formula; space group; case; functional; computed bandgap energy [eV]; measured
AgBiS2; R-3m; (11-20) surface, 8.0 Å film; HSE06@PBE; 1.5; bulk AgBiS2 (cubic distorted rocksalt, Fm-3m): optical gap 0.9 eV (bulk)